With LDA, we obtain for Zn substituting for Al (next to 9 Al and 5 Ru) in Ru2Al3 in I4/mmm (1 in 15) a density of electronic states g(E) within roughly 0.4 eV on either side of the Fermi level of 0.364 states/eV per atom.
Calculations on TaNbC2 in P4/mmm with LDA (remark: without LO-TO splitting) yield an ω$_{max}$(Γ) of 632 cm-1.
As measured, MgO (Fm-3m) has an electron affinity of 1 eV. With HSE06@PBE, we obtain for the (11-20) face of h-MgO (7.0 Å slab) an E$_{vac}$ − E$_{CBM}$ of 2.02 eV.
With GGA-PBEsol, we obtain for HfGeZrTiO$_{8}$ in Pm an electron band mass of 0.84 m_0.
Calculations on the (110) face of chalcopyrite CuGaSe$_{2}$ in I-42d (12.0 Å slab) with GGA-PBE yield a surface energy σ of 0.33 J/m².
As measured, CdS (F-43m) has a band gap of 2.4 eV (sphalerite). Calculations on zinc-blende CdS in F-43m with GGA-PBEsol yield a theoretical bandgap energy of 0.97 eV.
Calculations on scandium lanthanum aluminum oxide (ScLa$_{2}$AlO$_{6}$) in R-3 with HSEsol yield a theoretical bandgap energy of 6.16 eV.
Calculations on K$_{3}$Ag$_{6}$NbP$_{2}$S$_{12}$ in I222 with HSE06@PBE yield a theoretical bandgap energy of 2.24 eV.